| Crystal | Symmetry | Functional | Remark | Heat of formation [eV atom⁻¹] |
|---|---|---|---|---|
| InScN2 | R-3m, No. 166 | rev-vdW-DF2 | - | -1.01 |
| CdMoCs2F6 | Fm-3m, No. 225 | r2SCAN | doubtful | -2.56 |